At the r2SCAN level, ordered LiTa0.5Nb0.5O3 [P4/mmm] (remark: doubtful) shows an average electron effective mass of 0.43 m0.
According to r2SCAN, Lu2Si3N4O3 [P-421m] has an average electron effective mass of 0.50 m0.
According to RPBE, VGe3 [Pm-3n] (+2.4% uniaxial strain along [111]) has an electronic density of states near the Fermi level (within about 0.2 eV) of 0.549 states/eV per atom, a spin polarization near EF of -35.25 % and a maximum atom-resolved spin moment of 1.379 μ_B.
At the PBE+D3 level, Cu2CdSnO4 (copper cadmium tin oxide) [C2/m] (biaxially strained by -3.6% in the (100) plane, cell otherwise fixed) shows a calculated electronic band gap of 0.0 eV.
At the MS2 level, hexagonal yttrium orthoaluminate [P63/mmc] (remark: doubtful: it includes the strain energy of another functional's geometry) shows a ΔE relative to R-3c of 84.89 meV atom⁻¹.
According to PBE, the Co-Pd-Ni compound CoPdNi2 [C2/m] (uniaxial strain ε = +1% along [100]) has a volume of 12 Å^3/atom.
At the PBEsol level, Si4Ge3C [P-43m] (-1.5% uniaxial deformation along [111], cell otherwise fixed) shows a calculated electronic band gap of 0.0 eV.
At the r2SCAN level, LuH2Cl [P6/mmm] (remark: doubtful: the gap is so narrow that the bands may be inverted) shows a direction-averaged hole mass mh (harmonic mean) of 0.098 m0.